| Compound | System | Theory | Remark | Mean nearest-neighbor distance of Tl [Å] | Shortest nearest-neighbor distance of Tl [Å] | Longest nearest-neighbor distance of Tl [Å] | Displacement of Tl from the lattice site [Å] | Magnetic moment per dopant [μB] | Mean nearest-neighbor distance of the replaced atom in the undoped host [Å] |
|---|---|---|---|---|---|---|---|---|---|
| 4H-SiC (P63mc) at a substitutional Tl doping level of 7.6×10²⁰/cm³ (1.56% of Si lattice sites) | periodic array of neutral dopants, site beside 4 C (hexagonal), at the undoped r2SCAN lattice, site symmetry 3m | r²SCAN | not checked against measurements; another form is close in energy, and other methods may prefer it | 2.168 | 2.149 | 2.175 | 0.02 | 0.84 | 1.888 |